DFT results

rev-vdW-DF2//r²SCAN+rVV10 gives the etch step HF(g) → F (on 3 Rh) + H (on 3 Rh) (HF breaking its H-F bond) on bare Rh(111) (0.99 nm² cell) (remark: not checked against measurements; its electronic state is in doubt; r2SCAN+rVV10's magnetism here may be an artefact) an adsorption energy E_ads prior to reaction, with negative values for exothermic adsorption of -0.17 eV and a product energy with respect to the separated reactants of -0.33 eV.

ωB97M-V//r²SCAN+rVV10 gives the reaction C2H2(g) → C2H2* (addition to dangling bonds; one C atom bonds to each site) at the two atoms of one dimer (bare Ge and bare Ge) on otherwise H-covered Si(001)-2×1 (2.36 nm² cell) (remark: not checked against measurements) an E_ads of the unreacted molecule (negative = bound) of -0.58 eV and an E_rxn (product vs. separated reactants) of -2.15 eV.

ωB97M-V//r²SCAN+rVV10 with a CCSD(T) cluster correction gives the reaction O-Si(SiCl3)Cl2* + H → O-Si(SiCl3)Cl* + HCl (ligand's removal by a hydrogen atom; following O-H* + Si2Cl6 → O-Si(SiCl3)Cl2* + HCl; the grafted Si is bonded to one O of the surface; SiCl3 = trichlorosilyl) on silanol-terminated SiO₂(101) in the α-cristobalite structure, α_OH = 4.9 OH/nm² (single silanols only) (lateral cell area of 1.63 nm²) (remark: not checked against measurements) an E_ads of the unreacted molecule (negative = bound) of 0.01 eV, a ΔE_rxn from the separated reactants to the separated products of 0.28 eV, an energy of the adsorbed products relative to the separated reactants, before desorption of -0.04 eV and an E_des of the gaseous product of 0.32 eV.

rev-vdW-DF2//r²SCAN+rVV10 gives the ligand transfer O* + TiF4 → O-TiF3* + F*, which hands F to a top Hf atom (originally bonded to 6 O) on m-HfO₂(1̄11), clean surface (A = 1.31 nm² per surface cell) (remark: not checked against measurements) an adsorption energy E_ads prior to reaction, with negative values for exothermic adsorption of -2.40 eV, a product energy with respect to the separated reactants of -2.24 eV and a lowest reaction energy found among the sites, separated reactants to product of -2.32 eV.

r²SCAN+rVV10 predicts that the reaction Si-H* + HfCp(NMe2)3 → Si-NMe2* + HfH(C5H5)(NMe2)2 (ligand's swap with surface hydrogen) on Si(100)-(2×1), with one H on each dimer atom (1.18 nm² cell) (remark: not checked against measurements) has an E_ads of the unreacted molecule (negative = bound) of -0.66 eV, a ΔE_rxn from the separated reactants to the separated products of 0.35 eV, an energy of the adsorbed products relative to the separated reactants, before desorption of -0.25 eV and an E_des of the gaseous product of 0.60 eV.

HSE06-D3(BJ)//r²SCAN+rVV10 with a CCSD(T) cluster correction gives the etch step (*N)2(*NH)SiF + H2O(g) → (*N)(*NH)SiF(OH) + *NH (H2O breaking the Si-N back bond (to *N)) on (0001)-oriented β-Si₃N₄ covered by OH and NH species at respective areal densities of 6.0 and 6.0 per nm² (1.50 nm² slab model) (remark: not checked against measurements; the surface is metastable, as it has a lower form) an adsorption energy ΔE_ads of the unreacted species (more negative = more strongly bound) of -0.51 eV and an energy of reaction (infinitely separated reactants to product) of 0.52 eV.

RPBE//r²SCAN+rVV10 gives the ligand transfer F* + SiCl2(CH3)2 → Cl* + SiFCl(CH3)2, which hands Cl to a top Al atom (originally bonded to 5 F) on alpha-AlF₃ (011̄2), 5-fold coordinated site (A = 1.92 nm² per surface cell) (remark: not checked against measurements) an adsorption energy E_ads prior to reaction, with negative values for exothermic adsorption of 0.09 eV and a ΔE from separated reactants to adsorbed products, prior to desorption of 0.43 eV.

ωB97M-V//r²SCAN+rVV10 gives the ligand transfer O* + NbF5 → O-NbF4* + F*, which hands F to a top Ti atom (originally bonded to 5 O) on clean (101) surface of anatase TiO₂ (A = 1.55 nm² per surface cell) (remark: not checked against measurements) an adsorption energy E_ads prior to reaction, with negative values for exothermic adsorption of -2.13 eV, a product energy with respect to the separated reactants of -1.89 eV and a lowest reaction energy found among the sites, separated reactants to product of -2.05 eV.

ωB97M-V//r²SCAN+rVV10 gives the ligand transfer F* + SiHCl(CH3)2 → Cl* + SiHF(CH3)2, which hands Cl to a top Al atom (originally bonded to 2 O and 2 F) on fluorine-passivated α-Al₂O₃(0001) with 10.2 fluorine atoms per nm² (A = 1.37 nm² per surface cell) (remark: not checked against measurements; the starting site has a lower form) an adsorption energy E_ads prior to reaction, with negative values for exothermic adsorption of -0.77 eV, a ΔE_rxn (separated reactants → separated products) of -0.21 eV, a ΔE from separated reactants to adsorbed products, prior to desorption of -0.89 eV and a desorption energy (E_des) of the gas-phase product of 0.68 eV.

ωB97M-V//r²SCAN+rVV10 gives the reaction P(SiH3)3(g) + Cl* → P(SiH3)2* + SiH3Cl(g) (exchange with a surface group; the two bonds swap partners) at a surface Ge atom on Ge(001)-(2×1)-Cl surface (lateral cell area of 2.56 nm²) (remark: not checked against measurements) an E_ads of the unreacted molecule (negative = bound) of -0.51 eV, a ΔE_rxn from the separated reactants to the separated products of -0.58 eV, an energy of the adsorbed products relative to the separated reactants, before desorption of -0.84 eV and an E_des of the gaseous product of 0.25 eV.

r²SCAN+rVV10 gives the reaction RuCp2 → Ru(C5H5)* + C5H5* (dissociative adsorption) on Ir(111), with a quarter layer of O in fcc hollows (2×2) (lateral cell area of 1.02 nm²) (remark: not checked against measurements) an E_ads of the unreacted molecule (negative = bound) of -0.62 eV, an E_rxn (product vs. separated reactants) of -0.89 eV and an energy of the product at the best site found, relative to the separated reactants of -2.65 eV.

r²SCAN+rVV10 gives the reaction SiH2Cl2(g) → SiH2Cl* + Cl* (dissociative adsorption; SiH2Cl goes to the N atom and Cl to the Ga atom) at two bonded surface atoms (bare Ga and bare N) on adsorbate-free GaN(112̄0) (lateral cell size 1.14 nm²) (remark: not checked against measurements) a binding energy of the reactant to the surface (negative if bound) of -1.18 eV and an energy change on forming the product from the separated reactants of -2.52 eV.

ωB97M-V//r²SCAN+rVV10 predicts that the reaction Zn(CH3)2(g) → ZnCH3* + CH3* (dissociative adsorption) at the two atoms of one dimer (bare As and bare As) on clean GaAs(001)-β2(2×4) (the dimer is a top one, 2.55 nm² cell) (remark: not checked against measurements) has an E_ads of the unreacted molecule (negative = bound) of -0.48 eV and an E_rxn (product vs. separated reactants) of -0.79 eV.

HSE06-D3(BJ)//r²SCAN+rVV10 gives the reaction Al(CH3)3(g) + H* → Al(CH3)2* + CH4(g) (exchange with a surface group; the molecule's C atom bonds to the surface group's H atom, and the rest of the molecule stays on the surface) at a surface P atom on H-covered InP(001)-2×2 (one H on each dimer, 1.39 nm² cell) (remark: not checked against measurements) an E_ads of the unreacted molecule (negative = bound) of -1.28 eV, a ΔE_rxn from the separated reactants to the separated products of -1.10 eV, an energy of the adsorbed products relative to the separated reactants, before desorption of -1.34 eV and an E_des of the gaseous product of 0.24 eV.

r²SCAN+rVV10 gives the reaction H2O → OH* + H* (dissociative adsorption) on pristine Ru(0001) surface (lateral cell area of 1.01 nm²) (remark: not checked against measurements) an E_ads of the unreacted molecule (negative = bound) of -0.74 eV, an E_rxn (product vs. separated reactants) of -1.12 eV and an energy of the product at the best site found, relative to the separated reactants of -1.33 eV.

HSE06-D3(BJ)//r²SCAN+rVV10 gives the reaction H2(g) → H* + H* (dissociative adsorption; H goes to the Al adatom and H to the N rest atom) at an adatom and the nearest rest atom (bare Al and bare N) on AlN(0001̄)-(2×2)-Al_ad, clean surface (lateral cell area of 1.00 nm²) (remark: not checked against measurements) an E_ads of the unreacted molecule (negative = bound) of -0.25 eV and an E_rxn (product vs. separated reactants) of -2.73 eV.